Calculated properties

Formula & Case & Theory & Remark & Projectile kinetic energy at 27.6 fs [eV] & Projectile kinetic energy at 29.6 fs [eV] & Projectile kinetic energy at 47.8 fs [eV] & Projectile kinetic energy at 94.3 fs [eV] & Projectile kinetic energy at 175 fs [eV] & Projectile kinetic energy at 252.1 fs [eV] \\
\hline
α-quartz SiO2(0001) with a geminal silanol coverage of 9.7 nm⁻² after HF addition at 2.8 nm⁻² & one impact of a neutral 50 eV Ar atom, incident along the normal, on a line that passes 1.49 Å from H 2.4 Å above the top and 1.65 Å from O 1.6 Å above the top, slab at 0 K, depths below the host's highest atom, negative above it & r²SCAN molecular dynamics & the total energy wasn't well conserved; one trajectory, not a mean & 25.69 & 18.57 & 2.87 & 0.66 & 0.21 & 0.63 \\